Formula; Space group; Functional; Remark; ΔHf [eV per atom]
Rh5Ge; C2/m; DFT-PBEsol; -; -0.16
VNi2Si3; Ibam; rSCAN; doubtful: it includes the strain energy of another functional's geometry; -0.25
InBiS; C2/m; MS1; doubtful: it includes the strain energy of another functional's geometry; -0.30
BaScTe2F; P4/mmm; DFT (LDA); -; -2.22
ordered Mo0.25W0.75Te2; P-1; MACE-MPA-0 (machine-learned potential); doubtful: it includes the strain energy of another functional's geometry; -0.17
InRhCo2C; P4/mmm; SevenNet-0 (machine-learned potential); -; -0.10
ordered Mg0.6Cd0.4S; R3m; vdW-DF-C09; doubtful: it includes the strain energy of another functional's geometry; -1.23
HoInSe2; R-3m; DFT (r2SCAN); -; -1.55